Computed values

[r2SCAN+rVV10] monoclinic C₄H₃ClO₄ [P2₁/c]: average C Bader charge = 0.90 e, average H Bader charge = 0.49 e, average O Bader charge = -1.23 e, average Cl Bader charge = -0.15 e
[r2SCAN+rVV10] Rb2Ga2As2O [C2/m]: nearest-neighbour Ga–O distance = 1.87 Å, nearest-neighbour Ga–As distance = 2.50 Å, nearest-neighbour Rb–O distance = 3.03 Å
[r2SCAN meta-GGA] Li3TeI [P21/m]: r²SCAN bandgap excluding SOC = 3.31 eV
[r2SCAN+rVV10] La8SnAs5 [I-4]: net magnetic moment μ = 0.00 μB per atom
[r2SCAN meta-GGA] tetragonal Al₆CrTi [P4/mmm]: cell volume per atom = 15.1 Å³ per atom
[HSE06 hybrid DFT] monoclinic Ag₂Bi₂NaRb₃ [Pm]: calculated lowest direct bandgap = 1.32 eV, calculated Eg^SOC = 0.82 eV, calculated Eg^dir (with SOC) = 0.98 eV
[r2SCAN meta-GGA] monoclinic Bi₂O₁₂S₃ [C2/c]: Bi 6s PDOS per atom integrated over occupied states = 1.9, occupied Bi 6s band center relative to the valence band maximum = -7.97 eV, Bi 6p PDOS per atom integrated over occupied states = 1.1, occupied Bi 6p band center relative to the valence band maximum = -5.61 eV, S 3p PDOS per atom integrated over occupied states = 1.2, occupied S 3p band center relative to the valence band maximum = -6.20 eV
[r2SCAN meta-GGA] Nb3Zn3C [Fd-3m]: shear modulus = 115 GPa, Young's modulus of elasticity = 284 GPa, Poisson ratio = 0.23, crystallographic density Dx = 8.04 g cm⁻³, hydrostatic bulk modulus = 175 GPa, A^U = 0.05
[r2SCAN meta-GGA] orthorhombic NiSi₃Zr₂ [Fmmm]: CIELAB lightness L* = 76, CIELAB a* (+ red, − green) = 1, b* = 1, CIELAB chroma = 1
[r2SCAN meta-GGA] trigonal C₃Hf₂Ti [P3̄m1]: density of states at the Fermi level = 0.13 per eV per atom
[r2SCAN meta-GGA] orthorhombic OsB2 [Pmmn]: zz component of the B electric-field-gradient tensor in its principal axis system = -0.64 ×10²¹ V/m², asymmetry parameter η of the B EFG tensor = 0.81, B NQCC (absolute value) = 0.624 MHz, B NQR frequency ν_NQR (highest line) = 0.344 MHz
[r2SCAN meta-GGA] tetragonal CPdTi₃ [I4/mcm]: imaginary part of the dielectric constant due to interband transitions at 3 eV = 14, imaginary part of the dielectric constant due to interband transitions at 5 eV = 10
[r2SCAN meta-GGA] rhombohedral Ni₉Zn₂Zr [R3̄m]: partial DOS of Zr 4d states at EF per eV and Zr atom = 0.54, partial DOS of Ni 3d states at EF per eV and Ni atom = 0.83, partial DOS of Zn 3d states at EF per eV and Zn atom = 0.007
[r2SCAN meta-GGA] tetragonal IrSe₄Y₅ [I4/mmm]: density of states at the Fermi level = 0.45 per eV per atom
[r2SCAN meta-GGA] rhombohedral GaGeMg [R3̄m]: imaginary part of the dielectric constant due to interband transitions at 0.5 eV = 7.7, imaginary part of the dielectric constant due to interband transitions at 0.75 eV = 19, imaginary part of the dielectric constant due to interband transitions at 1 eV = 25, imaginary part of the dielectric constant due to interband transitions at 1.25 eV = 49, imaginary part of the dielectric constant due to interband transitions at 1.5 eV = 38, imaginary part of the dielectric constant due to interband transitions at 2 eV = 30
[r2SCAN with spin–orbit coupling] monoclinic Al₇N₈Sc [Cm]: spin-orbit-induced spin splitting in the valence band = 2 meV, conduction-band spin splitting Δc = 0.00 meV